We ran mBEEF on PtPdCo₃ in Imm2, orthorhombic and found that its magnetic moment is 1.3 μB per atom.